Calculated properties

We ran r2SCAN+rVV10 on the ML SnSe2/As (01-12) interface and found that its ideal work of separation (unrelaxed) is 0.349 J/m2, its sheet-to-surface distance is 3.27 Å, its WF of the contact is 4.65 eV and its ΔE_vac on adding the sheet is 0.546 eV.